Calculated properties

Crystal	Case	Functional	Remark	⁷¹Ga C_Q [MHz]	η (EFG)
a-InGaZnO₄ cooled at a rate of 270 × 10¹² K/s	Ga atom (bonded to 4 O; 2.49 Å from the defect) at interstitial H (charge -1; as a hydroxyl; nearest metals Ga at 2.5 Å, Zn at 2.6 Å, Ga at 2.6 Å, In at 2.8 Å and Ga at 3.0 Å)	r2SCAN	such values missed their lab check; a learned potential made the glass; metals trap two of the electrons, and in HSE06 such forms are almost never as stable as charge +1; includes a lasting rearrangement of the glass; the sign means little, as η is near 1	-22.0	0.92